Computed values

Formula  Space group  Theory  Net moment [μB per atom]
potassium cerium scandium sulfide K₃Ce₂ScS₆  C2/m, #12  r²SCAN+rVV10  0.17
Ti₆Rh₅Ga intermetallic  Immm, #71  DFT-r2SCAN  0.00
Ce₃Cl₃NbO₆  P6₃/m, #176  r²SCAN+U  0.15
lithium iron osmium oxide Li₂FeOsO₆  R3, #146  r²SCAN+U  0.40